Computed values

Compound & Space group & System & Functional & Remark & Result \\
\hline
(100) LaPtGe₃ surface & P2/m, No. 10 & film 8.5 angstroms in thickness & PBEsol & - & calculated bandgap 0.00 eV \\
Cd₆ZnS₇ & F222, No. 22 & gallium at the cadmium position (site 1 of 3), 1 of 12 replaced & SevenNet-0+D3(BJ) (machine-learned potential) & - & substitution energy -0.23 eV \\
WPtNi2 & I-4m2 & (100) surface, 7.3 Å film & vdW-DF3-opt1 & - & electron work function 5.34 eV \\
Al₂B₂P₃Sb & R3m, No. 160 & neutral antisite antimony on the phosphorus sublattice (site 3 of 3), relative to the pure elements, supercell of 32 atoms & PBEsol & - & ΔEf 0.51 eV \\
Ir₂BiO₆ & P3̄1m, No. 162 & - & r2SCAN & not the ground state & near-Fermi-level density of states (DOS, window half-width ≈ 0.4 eV) 0.468 states/eV per atom; spin polarization ratio near the Fermi energy -42.26 %; highest spin moment of any atom 0.591 μ_B \\
Pd₂B & Pnnm, No. 58 & - & HSEsol & - & calculated bandgap 0.00 eV \\
SiP & Pnnm, No. 58 & - & HSE06+BSE & - & median of the energy distribution of optical transitions 4.156 eV \\
(010) Co₂Ge₃ surface & C2/c, No. 15 & film 9.9 angstroms in thickness & BEEF-vdW & - & near-Fermi-level density of states (DOS, window half-width ≈ 0.2 eV) 0.471 states/eV per atom \\
Ca2ZnCu11Ge4 & I4/mmm & - & PET-OMat-S (machine-learned potential) & - & shear modulus (VRH average) 36.46 GPa; polycrystalline Young's modulus (Hill) 96.68 GPa; max. Γ phonon freq. (computed cell) 268.7 cm⁻¹; formation energy referenced to the P4/mmm phases of CaCu₆Ge₂ and CaZn₆Ge₂ -22.26 meV/atom; Voigt-Reuss-Hill Poisson ratio ν_VRH 0.326 \\
RhNi3 & Pmmn & - & PBEsol & - & longitudinal sound speed in the polycrystalline material 5.860 km s⁻¹; transverse acoustic velocity vT in polycrystalline form 2.883 km s⁻¹; elastic Debye temperature θD 429.1 K \\
(010) NbV₂W₃Mo₆ surface & Cmmm, No. 65 & film 4.7 angstroms in thickness & r2SCAN+SOC & doubtful: it includes the strain energy of another functional's geometry & surface energy per unit area 3.76 J/m² \\
Cu2ZnSnSSe3 & P1 & In substituting for Sn, 1 in 4 & MACE-MPA-0+D3(BJ) (machine-learned potential) & - & substitution energy -0.31 eV \\